Computed values

[HSE06 at r2SCAN's lattice] wurtzite GaN (P63mc), Cl on N's site, charge +2, C3v symmetry: mean distance from Cl to 4 Ga neighbours (for the defect's Cl, 72-site cell, one k-point) = 2.369 Å